Computed values

Hf4ZrO10 [C2/m] | PBEsol | mean atomic volume 11 Å^3/atom
N6Nb5Zr [P-6m2, hexagonal] | PET-MAD-S 1.6 (machine-learned potential) | ΔEf -1.4 eV per atom
ordered Ga0.5Al0.5Sb [P-4m2, tetragonal], ε_[110] = +3%, uniaxial | PBE | strain averaged over the two transverse directions -0.871 %
CoKO2 [Cmme, orthorhombic], (110) in-plane biaxial strain of +1% | PBEsol | length of lattice vector a 5.357 angstrom | lattice parameter b 5.282 angstrom | lattice parameter c 7.966 angstrom | ρ 3.831 g/cm3 | mean NN distance 2.036 angstrom | distance from cobalt to the closest atom in its first coordination shell 1.740 angstrom; vs measured: unstrained CoKO2 (tetragonal, P4/nmm): density 3.65 g/cm³ (powder, directly measured, not X-ray density)
Ba2FeMnO6 [P4/mmm, tetragonal], ε_[100] = -0.8%, uniaxial | PET-OMat-S (machine-learned potential) | elastic strain energy 0.420 meV per atom | axial stress under uniaxial loading (tensile positive) -1.272 GPa
Al2CoMn [P4/mmm, tetragonal], (110) in-plane biaxial strain of -2.4% | MACE-MPA-0 (machine-learned potential) | mean atomic volume 12 Å^3/atom
LaLiO7Sb2 [I-4m2, tetragonal] | HSE06 | computed Eg (direct) 1.708 eV
CMo [P6_3/mmc, hexagonal] | PBE | DOS near EF (about ±0.2 eV) 0.360 states/eV per atom
AlIn2O6Sc [Cm, monoclinic], (010) in-plane biaxial strain of +2% | r²SCAN+D3(BJ) | electron effective mass m* 0.34 m_e
ordered Al0.5Ga0.5N [P3m1, trigonal], (11-20) in-plane biaxial strain of -2% | HSE06@PBE | computed Eg (direct) 4.404 eV
Al4AsGa4P7 [P3m1, trigonal], ε_[0001] = +1%, uniaxial | PBE0@PBE | computed E_gap 2.5 eV
As3AuMg4 [P-6m2, hexagonal] | PBEsol | computed E_gap 0.0 eV